Mg3VN3 in #63
functional: DFT (PBE)
calculated widest gap in the density of states around E_F: 0.602 eV
calculated highest occupied to lowest unoccupied eigenvalue gap: 0.602 eV